DFT results

Q: What does scalar-relativistic LDA give for a neutral Ca atom interacting with a neutral Ir atom in vacuum (lowest electronic state found, relative to the separated-atom limit) (remark: not checked against measurements)?
A: The E_int at R = 0.3 Å is 8747.8 eV, the E_int at R = 0.35 Å is 5858.6 eV, the E_int at R = 0.4 Å is 4028.2 eV, the E_int at R = 0.45 Å is 2830.6 eV, the E_int at R = 0.5 Å is 2038.9 eV and the E_int at R = 0.6 Å is 1128.2 eV.

Task: estimate the scalar-relativistic Hartree-Fock result for a neutral Cr atom interacting with a neutral As atom in vacuum (lowest electronic state found, relative to the separated-atom limit) (remark: not checked against measurements).
Answer: E_int at R = 0.25 Å 8435.7 eV, E_int at R = 0.3 Å 5491.8 eV, E_int at R = 0.35 Å 3790.1 eV, E_int at R = 0.4 Å 2614.1 eV, E_int at R = 0.45 Å 1810.5 eV and E_int at R = 0.5 Å 1290.8 eV

Q: What does scalar-relativistic MP2 give for a neutral Be atom interacting with a neutral C atom in vacuum (lowest electronic state found, relative to the separated-atom limit) (remark: not checked against measurements)?
A: The E_int at R = 0.6 Å is 48.17 eV, the E_int at R = 0.7 Å is 31.49 eV, the E_int at R = 0.8 Å is 20.52 eV, the E_int at R = 0.9 Å is 12.84 eV, the E_int at R = 1 Å is 7.676 eV and the E_int at R = 1.1 Å is 3.939 eV.

Task: estimate the scalar-relativistic LDA result for an isolated pair of neutral C and S atoms (lowest electronic state found, relative to the separate atoms) (remark: not checked against measurements).
Answer: E_int at R = 0.35 Å 697.8 eV, E_int at R = 0.4 Å 494.3 eV, E_int at R = 0.45 Å 359.6 eV, E_int at R = 0.5 Å 268.6 eV, E_int at R = 0.6 Å 161.0 eV and E_int at R = 0.7 Å 103.1 eV

Task: estimate the scalar-relativistic LDA result for a neutral B atom interacting with a neutral Ir atom in vacuum (lowest electronic state found, relative to the separated-atom limit) (remark: not checked against measurements; lacks spin-orbit coupling, which matters here).
Answer: E_int at R = 0.7 Å 189.1 eV, E_int at R = 0.8 Å 109.4 eV, E_int at R = 0.9 Å 61.78 eV, E_int at R = 1 Å 33.10 eV, E_int at R = 1.1 Å 16.09 eV and E_int at R = 1.2 Å 5.872 eV

Task: estimate the scalar-relativistic MP2 result for an isolated pair of neutral F and Ga atoms (lowest electronic state found, relative to the separate atoms) (remark: not checked against measurements).
Answer: E_int at R = 1 Å 34.80 eV, E_int at R = 1.1 Å 17.03 eV, E_int at R = 1.2 Å 6.524 eV, E_int at R = 1.3 Å 0.419 eV, E_int at R = 1.4 Å -3.046 eV and E_int at R = 1.5 Å -4.937 eV

Task: estimate the scalar-relativistic LDA result for an isolated pair of neutral Br and Pt atoms (lowest electronic state found, relative to the separate atoms) (remark: not checked against measurements).
Answer: E_int at R = 0.8 Å 574.2 eV, E_int at R = 0.9 Å 351.3 eV and E_int at R = 1 Å 216.2 eV

Task: estimate the scalar-relativistic r2SCAN result for a neutral N atom interacting with a neutral I atom in vacuum (lowest electronic state found, relative to the separated-atom limit) (remark: not checked against measurements).
Answer: E_int at R = 1.1 Å 42.28 eV, E_int at R = 1.2 Å 24.68 eV, E_int at R = 1.3 Å 13.58 eV, E_int at R = 1.4 Å 6.724 eV, E_int at R = 1.5 Å 2.581 eV and E_int at R = 1.6 Å 0.150 eV

Task: estimate the scalar-relativistic r2SCAN result for a neutral K atom interacting with a neutral Zr atom in vacuum (lowest electronic state found, relative to the separated-atom limit) (remark: not checked against measurements; r2SCAN's free Zr atom has a configuration that isn't the lowest in CCSD(T)).
Answer: E_int at R = 2.8 Å -0.262 eV

Q: What does scalar-relativistic CCSD(T) give for a neutral Si atom interacting with a neutral Tc atom in vacuum (lowest electronic state found, relative to the separated-atom limit) (remark: not checked against measurements)?
A: The E_int at R = 1.1 Å is 63.26 eV, the E_int at R = 1.2 Å is 39.46 eV, the E_int at R = 1.3 Å is 24.07 eV, the E_int at R = 1.4 Å is 14.28 eV, the E_int at R = 1.5 Å is 7.707 eV and the E_int at R = 1.6 Å is 3.300 eV.

Q: What does scalar-relativistic CCSD(T) give for a neutral Ar atom interacting with a neutral Pt atom in vacuum (lowest electronic state found, relative to the separated-atom limit) (remark: not checked against measurements; lacks spin-orbit coupling, which matters here)?
A: The E_int at R = 1.6 Å is 8.727 eV, the E_int at R = 1.8 Å is 2.866 eV, the E_int at R = 2 Å is 0.728 eV, the E_int at R = 2.2 Å is 0.090 eV, the E_int at R = 2.4 Å is -0.004 eV and the E_int at R = 2.6 Å is 0.065 eV.

Q: What does scalar-relativistic CCSD(T) give for a neutral Sc atom interacting with a neutral Se atom in vacuum (lowest electronic state found, relative to the separated-atom limit) (remark: not checked against measurements)?
A: The E_int at R = 1.3 Å is 33.06 eV, the E_int at R = 1.4 Å is 21.39 eV, the E_int at R = 1.5 Å is 13.05 eV, the E_int at R = 1.6 Å is 7.066 eV, the E_int at R = 1.8 Å is 0.091 eV and the E_int at R = 2 Å is -2.936 eV.

Task: estimate the scalar-relativistic r2SCAN result for a neutral Mg atom interacting with a neutral Tl atom in vacuum (lowest electronic state found, relative to the separated-atom limit) (remark: not checked against measurements; lacks spin-orbit coupling, which matters here).
Answer: E_int at R = 1.5 Å 16.99 eV, E_int at R = 1.6 Å 11.82 eV, E_int at R = 1.8 Å 5.812 eV, E_int at R = 2 Å 2.674 eV, E_int at R = 2.2 Å 0.979 eV and E_int at R = 2.4 Å 0.111 eV

Q: What does scalar-relativistic PBE0 give for a neutral Cr atom interacting with a neutral Pb atom in vacuum (lowest electronic state found, relative to the separated-atom limit) (remark: not checked against measurements)?
A: The E_int at R = 0.3 Å is 10857.9 eV, the E_int at R = 0.35 Å is 7207.2 eV, the E_int at R = 0.4 Å is 4917.8 eV, the E_int at R = 0.45 Å is 3477.7 eV, the E_int at R = 0.5 Å is 2529.4 eV and the E_int at R = 0.6 Å is 1386.6 eV.

Task: estimate the scalar-relativistic PBE0 result for a neutral Rb atom interacting with a neutral La atom in vacuum (lowest electronic state found, relative to the separated-atom limit) (remark: not checked against measurements).
Answer: E_int at R = 2.4 Å 1.861 eV, E_int at R = 2.6 Å 0.765 eV, E_int at R = 2.8 Å 0.200 eV, E_int at R = 3 Å -0.125 eV and E_int at R = 3.25 Å -0.362 eV

Q: What does scalar-relativistic PBE0 give for a neutral Ga atom interacting with a neutral Rb atom in vacuum (lowest electronic state found, relative to the separated-atom limit) (remark: not checked against measurements)?
A: The E_int at R = 1.2 Å is 61.11 eV, the E_int at R = 1.3 Å is 41.88 eV, the E_int at R = 1.4 Å is 28.95 eV, the E_int at R = 1.5 Å is 20.21 eV, the E_int at R = 1.6 Å is 14.26 eV and the E_int at R = 1.8 Å is 7.252 eV.

Task: estimate the scalar-relativistic r2SCAN result for an isolated pair of neutral Ga and W atoms (lowest electronic state found, relative to the separate atoms) (remark: not checked against measurements; lacks spin-orbit coupling, which matters here).
Answer: E_int at R = 1 Å 170.0 eV, E_int at R = 1.1 Å 107.3 eV, E_int at R = 1.2 Å 68.11 eV, E_int at R = 1.3 Å 43.51 eV, E_int at R = 1.4 Å 27.85 eV and E_int at R = 1.5 Å 17.74 eV

Task: estimate the scalar-relativistic r2SCAN result for an isolated pair of neutral O and Re atoms (lowest electronic state found, relative to the separate atoms) (remark: not checked against measurements).
Answer: E_int at R = 0.2 Å 9377.6 eV, E_int at R = 0.25 Å 5750.4 eV, E_int at R = 0.3 Å 3729.2 eV, E_int at R = 0.35 Å 2484.8 eV, E_int at R = 0.4 Å 1709.1 eV and E_int at R = 0.45 Å 1212.7 eV

Q: What does scalar-relativistic PBE0 give for a neutral Ag atom interacting with a neutral Ba atom in vacuum (lowest electronic state found, relative to the separated-atom limit) (remark: not checked against measurements)?
A: The E_int at R = 2.4 Å is -0.184 eV and the E_int at R = 2.6 Å is -0.900 eV.

Q: What does scalar-relativistic MP2 give for a neutral Br atom interacting with a neutral Au atom in vacuum (lowest electronic state found, relative to the separated-atom limit) (remark: not checked against measurements)?
A: The E_int at R = 1.3 Å is 54.33 eV, the E_int at R = 1.4 Å is 33.43 eV, the E_int at R = 1.5 Å is 19.97 eV, the E_int at R = 1.6 Å is 11.25 eV, the E_int at R = 1.8 Å is 2.040 eV and the E_int at R = 2 Å is -1.529 eV.

Task: estimate the scalar-relativistic PBE0 result for a neutral P atom interacting with a neutral Pb atom in vacuum (lowest electronic state found, relative to the separated-atom limit) (remark: not checked against measurements).
Answer: E_int at R = 0.7 Å 613.2 eV, E_int at R = 0.8 Å 373.8 eV and E_int at R = 0.9 Å 231.1 eV

Q: What does scalar-relativistic r2SCAN give for a neutral Te atom interacting with a second neutral Te atom in vacuum (lowest electronic state found, relative to the separated-atom limit) (remark: not checked against measurements)?
A: The E_int at R = 0.35 Å is 9777.4 eV, the E_int at R = 0.4 Å is 6859.7 eV, the E_int at R = 0.45 Å is 4960.8 eV, the E_int at R = 0.5 Å is 3670.7 eV, the E_int at R = 0.6 Å is 2067.8 eV and the E_int at R = 0.7 Å is 1224.3 eV.

Task: estimate the scalar-relativistic ωB97M-V result for an isolated pair of neutral Co and Xe atoms (lowest electronic state found, relative to the separate atoms) (remark: not checked against measurements).
Answer: E_int at R = 0.3 Å 8951.2 eV, E_int at R = 0.35 Å 6028.8 eV, E_int at R = 0.4 Å 4229.5 eV, E_int at R = 0.45 Å 3020.5 eV, E_int at R = 0.5 Å 2154.3 eV and E_int at R = 0.6 Å 1163.4 eV

Q: What does scalar-relativistic Hartree-Fock give for a neutral Y atom interacting with a neutral Hf atom in vacuum (lowest electronic state found, relative to the separated-atom limit) (remark: not checked against measurements)?
A: The E_int at R = 0.35 Å is 9491.6 eV, the E_int at R = 0.4 Å is 6506.4 eV, the E_int at R = 0.45 Å is 4587.8 eV, the E_int at R = 0.5 Å is 3266.1 eV, the E_int at R = 0.6 Å is 1702.7 eV and the E_int at R = 0.7 Å is 963.6 eV.